formula & space group & functional & D(E) averaged from about 0.2 eV below to about 0.2 eV above E$_{F}$ [states/eV per atom] \\
\hline
tetragonal GaMgPt$_{6}$ & P4/mmm & HSE06 & 0.535 \\